First-principles data

When a bilayer of MoSSe (S-Mo-Se from the bottom) on MoSSe (Se-Mo-S from the bottom) midway between AbA BcB and AbA CaC stacking (at -2% biaxial strain, sites lettered from the bottom, anions in capitals) is calculated with optB86b-vdW (remark: not checked against measurements; sensitive to the choice of valence shells), the energy difference ΔE with respect to the AbA BcB stacking order is 15.60 meV per unit cell and the d_int (distance between the layers' facing atomic planes) is 3.140 Å.